{"formula": "realgar (AsS)", "sg": "P21/c", "case": "+5.4% shear strain between [010] and [001]", "xc": "r²SCAN+D3(BJ)", "mean distance to the nearest neighbour [Å]": 2.238, "shortest distance from S to its first shell of neighbours [Å]": 2.236, "longest distance from S to its first shell of neighbours [Å]": 2.255}
{"formula": "Zr5C3Si2", "sg": "#166", "xc": "DFT (LDA)", "elastic constant C44 [GPa]": 140.8}
{"formula": "VMnP", "sg": "#129", "case": "+3% biaxial strain parallel to (110), zero out-of-plane strain", "xc": "DFT-PBEsol", "remark": "doubtful", "net magnetic moment [μB/atom]": 0.36}
{"formula": "Sn3Si4Ge7", "sg": "#160", "case": "ordered R3m structure with 29% unlike-atom pairs", "xc": "GFN1-xTB (tight binding)", "volume [Å³/atom]": 25.1}